{"compound": "monoclinic Rb₆H₅I", "space_group": "C2/m", "method": "HSE", "calculated energy band gap [eV]": 4.48}
{"compound": "trigonal MnCdPbCl₆", "space_group": "P-31c", "method": "r²SCAN+U+rVV10", "calculated energy band gap [eV]": 3.76}